α-cristobalite SiO2(101) slab with single (Q3) silanols at a coverage of 4.9 nm⁻², O atom (in C6H15O3Si; bonded to C and Si; accepting an H bond from O; one of 3 alike) of the adsorbed product of the step O-H* + Si(OEt)4 → O-Si(OEt)3* + EtOH, surface concentration Γ = 0.61 nm⁻²; r2SCAN ΔSCF on r2SCAN+rVV10 geometries (remark: its lab check passed, but had no case like this; the product may have lower forms); core-level O 1s binding energy (from the vacuum level of the adsorbate-free surface, calibrated to one measured line) 538.14 eV; core-level O 1s binding-energy shift (relative to the substrate's own line) 0.16 eV; initial-state part of the O 1s shift (relative to the substrate's own line) 0.23 eV; final-state (screening) part of the O 1s shift (relative to the substrate's own line) -0.07 eV